Calculated properties

compound & symmetry & case & functional & result \\
\hline
Be2Zn3CdSe2Te4 & C2 & -1% uniaxial strain along [100] & DFT-HSE06 & longest Be–neighbour distance in the first coordination sphere 2.466 angstrom; mean ε$_{trans}$ 0.342 % \\
BeZn$_{2}$S$_{3}$ & Imm2, #44 & under 6 GPa pressure & DFT-r2SCAN & longest Be–neighbour distance in the first coordination sphere 2.116 angstrom; volumetric change -6.084 % \\
orthorhombic BeSiN2 & Pna21 & +0.8% biaxial strain in the (001) plane & DFT-r2SCAN & longest Be–neighbour distance in the first coordination sphere 1.795 angstrom; out-of-plane strain normal to (001) -0.232 % \\
Be4Si3CN8 & C2 & -3.6% uniaxial strain along [001] & DFT-r2SCAN & longest Be–neighbour distance in the first coordination sphere 1.895 angstrom; mean ε$_{trans}$ 0.734 % \\
MgBeSn$_{2}$P$_{2}$As$_{2}$ & P1, #1 & +3% equibiaxial strain in (001) & DFT-HSE06 & longest Be–neighbour distance in the first coordination sphere 2.351 angstrom; out-of-plane strain normal to (001) -2.834 % \\